K3GaS3 (P21/c) was studied in PBE+D3(BJ), where its calculated energy band gap equals 2.67 eV.

Fe7Co6Ni (P2/m) (ε_biax = -0.5% in the (001) plane) was studied in PBE, where its calculated energy band gap equals 0.00 eV.

Within PBE, RuCoMnNi (Pmmm) is found to have a calculated energy band gap of 0.00 eV.

Within r2SCAN, ZrOS (F-43m) is found to have a calculated energy band gap of 1.52 eV.